When a free-standing (101) film of 6 cation layers cut from tetragonal (P42/nmc) Hf0.5Zr0.5O2 (indexed on a 3.6 × 3.6 × 5.2 Å cell, Hf and Zr in alternate planes, bare, doped with 2 Nd for Hf and 1 O vacancy per 45 Å² cell, dopants in the second cation layer) is calculated with r2SCAN+rVV10 (remark: not checked against measurements; the doped film is only metastable), the avg. effective CN of Nd is 7.7, the mean Nd bond distance is 2.393 Å, the mean Bader charge q$_{B}$ of neodymium is 2.17 e, the shortest Nd–Nd distance is 3.59 Å, the shortest Nd–vacancy distance d(Nd–V_O) is 4.00 Å and the mean change of the bond vectors well away from the dopants is 0.05 Å.